First-principles data

Formula  Space group  Case  Functional  Remark  Result
GeSi3  P-4m2  interstitial Zn, an ordered alloy  DD-RSH-CAM  a lower state may be missing; this method missed its lab check  trap level E_t − E_v (1+/0) 0.50 eV; trap depth E_c − E_t (1+/0) 0.39 eV
3R-MoS2  R3m  interstitial Na  DD-RSH-CAM + a hydrogenic model with r2SCAN's band mass  a lower state may be missing; this method missed its lab check  trap level E_t − E_v (1+/0) 1.31 eV; trap depth E_c − E_t (1+/0) 0.08 eV
Dy2O3  Ia-3  interstitial N  DD-RSH-CAM  a lower state may be missing; the host's gap may be too wide; this method missed its lab check; 4f levels left out  trap level E_t − E_v (3+/2+) 1.51 eV; trap depth E_c − E_t (3+/2+) 5.22 eV; trap level E_t − E_v (2+/0) 2.98 eV; trap depth E_c − E_t (2+/0) 3.76 eV; trap level E_t − E_v (0/1-) 4.04 eV; trap depth E_c − E_t (0/1-) 2.70 eV
polar orthorhombic hafnium oxide  Pca21, #29  S dopant on an O site (S_O), on the 4a site with 3 Hf + 1 O neighbours at a mean 2.21 Å  r2SCAN with HSE06 band edges  the host's gap may be too narrow; the carriers probably lie mostly on the host's atoms  trap level E_t − E_v (2+/0) 1.84 eV; trap depth E_c − E_t (2+/0) 4.24 eV
substitutional P on the Se site of freestanding single-layer Janus WSSe (2H phase)  -  -  dielectric-dependent range-separated hybrid r2SCAN  depends on the cell's size; a charge is only barely stable; such values missed their lab check  trap level E_t − E_v (1+/0) 0.07 eV; trap depth E_c − E_t (1+/0) 2.70 eV; (+1/0) charge transition level relative to the vacuum level -6.05 eV
HfZrO4 (HZO)  Pc, #7  W dopant on a Hf site (W_Hf), net spin 1 μB at charge +1 and 2 μB at charge 0  DFT (r2SCAN)  this method missed its lab check  trap level E_t − E_v (1+/0) 2.77 eV; trap depth E_c − E_t (1+/0) 1.70 eV
interstitial Ge in amorphous Si3N4  -  mean over cells' lowest sites  DFT (r2SCAN)  not checked against measurements; a learned potential made the glass; the guest binds to a flaw of the glass in some cells; a charge between them is left out, as it didn't stay on the guest; inside a band  trap level E_t − E_v (4+/2+) -0.33 eV
silver ad-atom on a single freestanding sheet of 2H-phase WS2  -  -  r2SCAN+rVV10  such values missed their lab check  trap level E_t − E_v (1+/0) 0.94 eV; trap depth E_c − E_t (1+/0) 1.03 eV; (+1/0) charge transition level relative to the vacuum level -5.01 eV; trap level E_t − E_v (0/1-) 2.27 eV; trap depth E_c − E_t (0/1-) -0.30 eV; (0/-1) charge transition level relative to the vacuum level -3.68 eV
zinc-blende GeSi  F-43m  H on Ge's site  DD-RSH-CAM  a charge may not be stable  trap level E_t − E_v (1+/0) 0.04 eV; trap depth E_c − E_t (1+/0) 0.96 eV; trap level E_t − E_v (1-/2-) 0.78 eV; trap depth E_c − E_t (1-/2-) 0.23 eV
monoclinic zirconia  P21/c, #14  Au dopant on a Zr site (Au_Zr), in its lowest form at each charge  DFT (r2SCAN)  one charge would lose its carrier to a band; not checked against measurements  trap level E_t − E_v (2+/1+) -0.23 eV; dε(+2/+1)/dP, referenced to the VBM 10 meV/GPa; d[E_C − ε(+2/+1)]/dP -9 meV/GPa
wurtzite AlN  P63mc  interstitial Si  G₀W₀@r2SCAN + r2SCAN relaxation energies  a lower state may be missing; an unsure finite-size correction; the host's gap may be too narrow; not converged with the cell's size; not checked against measurements  trap level E_t − E_v (2+/0) 4.09 eV
Ta on Pt's site in free-standing monolayer 1T-PtSe2  -  -  hybrid DFT (HSE06)  a charge is only barely stable; such values missed their lab check  trap level E_t − E_v (0/1-) 1.94 eV; trap depth E_c − E_t (0/1-) 0.04 eV; (0/-1) charge transition level relative to the vacuum level -4.19 eV
4H-silicon carbide  -  Ba dopant on a Si site (Ba_Si), on the 2a site with 4 C neighbours at a mean 1.88 Å  G₀W₀@r2SCAN + r2SCAN relaxation energies  the host's gap may be too narrow; not converged with the cell's size; not checked against measurements  trap level E_t − E_v (1-/2-) 2.09 eV
β-silicon nitride  -  La dopant on a Si site (La_Si)  r2SCAN with HSE06 band edges  less sure for a partly filled d or f shell; the host's gap may be too narrow; this method missed its lab check  trap level E_t − E_v (0/1-) 1.99 eV; trap depth E_c − E_t (0/1-) 3.78 eV
rutile germanium dioxide  P42/mnm, #136  interstitial Li (Li_i)  DD-RSH-CAM + a hydrogenic model with r2SCAN's band mass  a lower state may be missing; the host's gap may be too wide; this method missed its lab check  trap level E_t − E_v (1+/0) 5.21 eV; trap depth E_c − E_t (1+/0) 0.02 eV
cubic BAs  F-43m  Co on B's site, in its lowest form at each charge  DFT (r2SCAN)  not checked against measurements  trap level E_t − E_v (0/1-) 0.35 eV; dε(0/-1)/dP, referenced to the VBM 7 meV/GPa; d[E_C − ε(0/-1)]/dP -14 meV/GPa
B-tantalum pentoxide  -  F dopant on an O site (F_O), on the 8f site with 2 Ta neighbours at a mean 1.92 Å  DD-RSH-CAM  this method missed its lab check  trap level E_t − E_v (1+/0) 5.13 eV; trap depth E_c − E_t (1+/0) 0.52 eV
O2 on S's site in free-standing monolayer 1T-HfS2  -  -  dielectric-dependent range-separated hybrid r2SCAN  the same atoms are lower as another defect; such values missed their lab check  trap level E_t − E_v (2+/0) 0.38 eV; trap depth E_c − E_t (2+/0) 2.67 eV; (+2/0) charge transition level relative to the vacuum level -7.11 eV
BN (boron nitride)  F-43m, #216  interstitial O (O_i)  r2SCAN with HSE06 band edges  a lower state may be missing; a charge may not be stable; the host's gap may be too narrow  trap level E_t − E_v (0/2-) 5.62 eV; trap depth E_c − E_t (0/2-) 0.17 eV
InGaZnO4 (IGZO)  P2/m, #10  S dopant on an O site (S_O), with its cations ordered, on the O site with 1 Ga + 3 In neighbours at a mean 2.15 Å, net spin 1 μB at charge +1 and 0 μB at charge 0, in a metastable form at charge +1  DFT (r2SCAN)  one charge is never the lowest (negative U); one charge would lose its carrier to a band; this method missed its lab check  trap level E_t − E_v (1+/0) -0.12 eV; trap depth E_c − E_t (1+/0) 1.91 eV
an extra Cu atom in amorphous SiBCN with 8% H  -  mean over cells' lowest sites  DFT (r2SCAN)  not checked against measurements; the glass is a bond-switching model; the guest binds to a flaw of the glass in some cells; an electronic state is unsure  trap level E_t − E_v (2+/1+) 0.35 eV
ceria (CeO2)  Fm-3m, #225  Si dopant on a Ce site (Si_Ce)  hybrid DFT (HSE06)  r2SCAN misplaces the host's 4f levels; the host's gap may be too narrow  trap level E_t − E_v (4+/3+) 0.88 eV; trap depth E_c − E_t (4+/3+) 2.75 eV; trap level E_t − E_v (3+/0) 1.45 eV; trap depth E_c − E_t (3+/0) 2.18 eV
Ni-atom interstitial in amorphous SiCN:H film material with hydrogen concentration of 39 at.%  -  mean over cells' lowest sites  HSE06 on r2SCAN geometries  not checked against measurements; the glass is a bond-switching model  trap level E_t − E_v (2+/1+) 0.65 eV; trap level E_t − E_v (1+/0) 2.10 eV; trap level E_t − E_v (0/1-) 3.14 eV
P on S's site in free-standing monolayer MoSSe (Janus 2H)  -  -  rev-vdW-DF2  such values missed their lab check  trap level E_t − E_v (1+/0) -0.27 eV; trap depth E_c − E_t (1+/0) 1.88 eV; (+1/0) charge transition level relative to the vacuum level -6.13 eV; trap level E_t − E_v (0/1-) 0.64 eV; trap depth E_c − E_t (0/1-) 0.98 eV; (0/-1) charge transition level relative to the vacuum level -5.22 eV
Sn on Se's site in free-standing monolayer 1T-SnSe2  -  -  dielectric-dependent range-separated hybrid r2SCAN  the same atoms are lower as another defect; such values missed their lab check  trap level E_t − E_v (2+/1+) 0.63 eV; trap depth E_c − E_t (2+/1+) 1.74 eV; (+2/+1) charge transition level relative to the vacuum level -6.42 eV
C (carbon)  Fd-3m, #227  substitutional Ag (Ag_C)  DD-RSH-CAM  less sure for a partly filled d or f shell  trap level E_t − E_v (1-/2-) 4.59 eV; trap depth E_c − E_t (1-/2-) 0.97 eV
β-gallium oxide  C2/m, #12  Os dopant on a Ga site (Os_Ga), in its lowest form at each charge  DD-r2SCAN  not checked against measurements  trap level E_t − E_v (1+/0) 4.09 eV; dε(+1/0)/dP, referenced to the VBM 7 meV/GPa; d[E_C − ε(+1/0)]/dP 38 meV/GPa
Si (silicon)  -  substitutional C adjacent to interstitial Cu (C_Si–Cu_i), net spin 1 μB at charge 0 and 0 μB at charge -1, in a metastable form at charge 0  hybrid DFT (HSE06)  one charge is never the lowest (negative U); the pair isn't bound at some charges  trap level E_t − E_v (0/1-) 0.65 eV; trap depth E_c − E_t (0/1-) 0.49 eV
rhombohedral aluminum fluoride  -  W dopant on an Al site (W_Al)  DD-RSH-CAM  spin-orbit coupling matters here, and is left out; less sure for a partly filled d or f shell; the carriers may be the host's own; a charge may not be stable; the host's gap may be too wide  trap level E_t − E_v (3+/2+) 3.70 eV; trap depth E_c − E_t (3+/2+) 11.82 eV
hexagonal lanthanum oxide  P-3m1, #164  Al dopant on a La site adjacent to an O vacancy (Al_La–V_O), in its lowest form at each charge  DD-r2SCAN  its two charges lie on unlike sites or axes; not checked against measurements  trap level E_t − E_v (1+/0) 4.99 eV; dε(+1/0)/dP, referenced to the VBM 6 meV/GPa; d[E_C − ε(+1/0)]/dP -3 meV/GPa
Al7BN8  Cm, #8  vanadium dopant on an Al site, an ordered alloy, on the 4b site with 4 N neighbours at a mean 1.90 Å  G₀W₀@r2SCAN + r2SCAN relaxation energies  less sure for a partly filled d or f shell; the host's gap may be too narrow; not converged with the cell's size; not checked against measurements  trap level E_t − E_v (2+/1+) 2.45 eV
zinc-blende AlAs  F-43m  interstitial B  r2SCAN with HSE06 band edges  a lower state may be missing  trap level E_t − E_v (1+/0) 1.31 eV; trap depth E_c − E_t (1+/0) 0.78 eV; trap level E_t − E_v (0/1-) 1.64 eV; trap depth E_c − E_t (0/1-) 0.45 eV